Simulation summary

* O7 Ru1 Y3 (space group C222₁): r2SCAN meta-GGA mean atomic spin moment of ruthenium including its induced spin density 3 Bohr magnetons
* Ni3 Se8 V2 (space group Pbam): r2SCAN+SOC energy separation of the spin-split valence bands 0.00 meV, valence-band spin-splitting coefficient α 0.00 eV Å, magnitude of the conduction-band spin splitting 0.00 meV, linear spin-splitting coefficient of the conduction band 0.00 eV Å
* Ir1 Pd1 Rh1 (space group P3̄m1), Mössbauer hyperfine parameters of 193Ir: r2SCAN meta-GGA δ(Ir) relative to metallic Ir 0.26 mm/s
* GaMoSbO6 (space group P42nm): r2SCAN meta-GGA Mo quadrupolar coupling constant CQ (absolute value) 8.32 MHz, highest pure quadrupole resonance frequency of molybdenum 2.34 MHz, electric field gradient Vzz at Sb 4.85 ×10²¹ V/m², quadrupole asymmetry parameter for antimony 0.34, Sb quadrupolar coupling constant CQ (absolute value) 63.6 MHz, highest pure quadrupole resonance frequency of antimony 18.7 MHz